{"compound": "In2Al2S3Se", "space_group": "Pm", "system": "+1.5% biaxial strain in the (010) plane", "method": "PBEsol", "maximum distance from Se to its first-shell neighbors [Å]": 2.677, "strain perpendicular to the (010) plane [%]": -0.556}
{"compound": "Zn3S2Se", "space_group": "Cm", "system": "-0.8% uniaxial strain along [100]", "method": "r2SCAN", "maximum distance from Se to its first-shell neighbors [Å]": 2.442, "average transverse strain [%]": 0.243}
{"compound": "MnNiSSe", "space_group": "Pmc21", "system": "-0.5% uniaxial strain along [100]", "method": "PBEsol", "maximum distance from Se to its first-shell neighbors [Å]": 2.469}
{"compound": "Se", "space_group": "Pmma", "system": "+0.75% biaxial strain in the (010) plane", "method": "PBEsol", "maximum distance from Se to its first-shell neighbors [Å]": 3.051, "strain perpendicular to the (010) plane [%]": -0.196}
{"compound": "Cu3TaSe2S2", "space_group": "Cmm2", "system": "+1% biaxial strain in the (001) plane", "method": "PBEsol", "maximum distance from Se to its first-shell neighbors [Å]": 2.474, "strain perpendicular to the (001) plane [%]": -0.304}
{"compound": "K2Na3Ag3Se4", "space_group": "Cm", "system": "+2% biaxial strain in the (001) plane", "method": "PBE", "maximum distance from Se to its first-shell neighbors [Å]": 2.856, "strain perpendicular to the (001) plane [%]": -1.545}
{"compound": "TaWSe4", "space_group": "Pmmn", "system": "+1% uniaxial strain along [001]", "method": "PBE+D3(BJ)", "maximum distance from Se to its first-shell neighbors [Å]": 2.598, "average transverse strain [%]": -0.159}
{"compound": "PdSeS", "space_group": "Pca2_1", "system": "+0.8% biaxial strain in the (001) plane", "method": "rev-vdW-DF2", "maximum distance from Se to its first-shell neighbors [Å]": 2.486, "strain perpendicular to the (001) plane [%]": -3.574}
{"compound": "SnGe3Se3Te", "space_group": "Pm", "system": "-4.5% biaxial strain in the (001) plane", "method": "rev-vdW-DF2", "maximum distance from Se to its first-shell neighbors [Å]": 3.014, "strain perpendicular to the (001) plane [%]": 3.497}
{"compound": "CdZn3Se3Te", "space_group": "Cm", "system": "-2.4% uniaxial strain along [010]", "method": "PBEsol", "maximum distance from Se to its first-shell neighbors [Å]": 2.599, "average transverse strain [%]": 0.729}
{"compound": "Rb2Pd3Se4", "space_group": "Fddd", "method": "PBEsol", "maximum distance from Se to its first-shell neighbors [Å]": 2.460}
{"compound": "Mo3ReS5Se3", "space_group": "Pm", "system": "+0.75% biaxial strain in the (001) plane", "method": "PBE+D3(BJ)", "maximum distance from Se to its first-shell neighbors [Å]": 2.547, "strain perpendicular to the (001) plane [%]": -0.349}
{"compound": "SbSeS", "space_group": "C2/m", "system": "at 1 GPa", "method": "PBE+D3(BJ)", "maximum distance from Se to its first-shell neighbors [Å]": 2.808, "ΔV/V [%]": -2.948}
{"compound": "Cd3ZnS2Se2", "space_group": "Pm", "system": "-1.5% uniaxial strain along [010]", "method": "PBE", "maximum distance from Se to its first-shell neighbors [Å]": 2.668, "average transverse strain [%]": 0.480}
{"compound": "Cu3NbSe2S2", "space_group": "Cmm2", "system": "-1% biaxial strain in the (001) plane", "method": "r2SCAN", "maximum distance from Se to its first-shell neighbors [Å]": 2.471, "strain perpendicular to the (001) plane [%]": 0.346}
{"compound": "MnSe", "space_group": "Cmc2_1", "system": "-2% uniaxial strain along [010]", "method": "PBEsol", "maximum distance from Se to its first-shell neighbors [Å]": 2.469, "average transverse strain [%]": 0.665}
{"compound": "W2Mo2Se7Te", "space_group": "Cm", "system": "-0.75% biaxial strain in the (100) plane", "method": "r2SCAN+rVV10", "maximum distance from Se to its first-shell neighbors [Å]": 2.535, "strain perpendicular to the (100) plane [%]": 0.375}
{"compound": "monoclinic Ga2Se3", "system": "-1.5% biaxial strain in the (001) plane", "method": "PBEsol", "maximum distance from Se to its first-shell neighbors [Å]": 2.469, "strain perpendicular to the (001) plane [%]": 0.477}
{"compound": "W2Mo2Se3Te5", "space_group": "Pm", "system": "+0.5% uniaxial strain along [010]", "method": "PBE+D3(BJ)", "maximum distance from Se to its first-shell neighbors [Å]": 2.670, "average transverse strain [%]": -0.241}
{"compound": "W3MoS4Se4", "space_group": "Pm", "system": "-1.5% uniaxial strain along [010]", "method": "PBE+D3(BJ)", "maximum distance from Se to its first-shell neighbors [Å]": 2.541, "average transverse strain [%]": 0.250}
{"compound": "TaMoSe4", "space_group": "Cm", "system": "-2% biaxial strain in the (100) plane", "method": "PBE+D3(BJ)", "maximum distance from Se to its first-shell neighbors [Å]": 2.563, "strain perpendicular to the (100) plane [%]": 0.988}
{"compound": "PtWSe4", "space_group": "P2/m", "system": "at 2 GPa", "method": "rev-vdW-DF2", "maximum distance from Se to its first-shell neighbors [Å]": 2.579, "ΔV/V [%]": -4.085}
{"compound": "CsGaOSe", "space_group": "Pmm2", "system": "at 1 GPa", "method": "PBEsol", "maximum distance from Se to its first-shell neighbors [Å]": 2.413, "ΔV/V [%]": -2.276}
{"compound": "orthorhombic Cu2GeSe3", "system": "+0.5% biaxial strain in the (001) plane", "method": "r2SCAN", "maximum distance from Se to its first-shell neighbors [Å]": 2.508}